KBiTi$_2$O$_6$ (C2/m, no. 12), with the lattice vectors of KBiZr$_2$O$_6$ / r²SCAN+D3(BJ) (remark: doubtful) / electron effective mass 1.83 m₀
BiInGa$_2$O$_6$ (P$\bar{3}$m1, no. 164) / LDA / electron effective mass 0.24 m₀